Calculated properties

1. C₁₂H₁₆CaK₂N₁₂O₁₆ (No. 12), V_O: DFT-HSE06 (remark: further charges may be stable) E(+2/+1) - E_VBM 1.21 eV, E_CBM - E(+2/+1) 4.99 eV, E(+1/0) - E_VBM 1.37 eV, E_CBM - E(+1/0) 4.83 eV, E(0/-1) - E_VBM 5.89 eV, E_CBM - E(0/-1) 0.31 eV
2. La2Al3Ge4 (Cmce), (101) surface, ending in La over Ge: DFT-r2SCAN surface energy σ 0.81 J/m2
3. HgCd₃Te₄ (No. 115), In_Cd, site 2f at 0.5 0.5 0.25: DD-RSH-CAM E(+1/0) - E_VBM 1.44 eV, E_CBM - E(+1/0) 0.00 eV
4. AlB2-type yttrium disilicide, dilute solid solution of zinc: DFT-r2SCAN (remark: it replaces Si) solution energy referenced to the solute chemical potential at saturation -0.39 eV, volume change ΔV 0.2 Å³ per solute atom, vacancy–solute binding energy at the most strongly binding neighbor site -0.57 eV
5. SrNi₂(PO₄)₂·2H₂O (No. 12), (201̄)-oriented surface, outermost layer half a layer of SrNi₂, subsurface 2 O, from the bulk band edges: DFT-HSE06 VBM depth below vacuum 6.56 eV
6. MgCu₂ (No. 227), (111)-oriented surface, outermost layer 3 Cu, subsurface Mg: DFT-r2SCAN work function 4.45 eV
7. Cu₂Al₂SeS₃ (No. 5), (110)-oriented surface, outermost layer Cu, subsurface S, from the bulk band edges: DFT-HSE06 E_vac − E_CBM 3.19 eV
8. perovskite SrOsO₃ (No. 62), (100)-oriented surface, outermost layer 2 O, subsurface Sr: DFT-r2SCAN perpendicular relaxation of the outermost oxygen atoms away from the slab's central plane 0.05 Å
9. 2H-tin(IV) sulfide (No. 164), Er substitutional on Sn, optimal growth conditions for forming the defect: r²SCAN+rVV10 with HSE06 band edges formation energy in the +1 charge state with the Fermi level at the valence band maximum 1.04 eV, formation energy in the 0 charge state with the Fermi level at the valence band maximum 1.88 eV, formation energy in the -1 charge state with the Fermi level at the valence band maximum 2.43 eV
10. CsKMo₃O₁₀ (No. 2), (010)-oriented surface, outermost layer K, subsurface O: DFT-r2SCAN isotropic surface stress f (tensile positive) 0.1 N/m
11. zincblende gallium(III) antimonide (No. 216), Si_Sb–V_Sb pair: DFT-HSE06 (remark: Si_Sb–v_Sb can rearrange into a lower defect; shallow levels aren't counted) highest charge state in which the defect is stable 2 e
12. Lu₃B₅O₁₂ (No. 53), Hᵢ: DD-RSH-CAM E(+1/-1) - E_VBM 6.29 eV, E_CBM - E(+1/-1) 2.70 eV
13. wurtzite ZnTe (P63mc), interstitial Zn, in the growth that favours it most: r²SCAN+rVV10 with HSE06 band edges E_form (E_F at midgap) 2.11 eV
14. La5Sn3O (I4/mcm), (001) surface, ending in LaSn2 over 2 La: DFT-r2SCAN work function 3.44 eV
15. Y₃Au₃Sb₄ (No. 220), (211)-oriented surface, outermost layer Sb, subsurface Y, from the bulk band edges: DFT-HSE06 VBM depth below vacuum 4.62 eV
16. orthorhombic La₂TiO₅, Hᵢ: DFT-HSE06 E(+1/-1) - E_VBM 3.43 eV, E_CBM - E(+1/-1) 1.69 eV